Simulation summary

At the r2SCAN level, germanium [P4_2/mnm] shows a nearest neighbours (Ge–Ge) of 2.46 Å.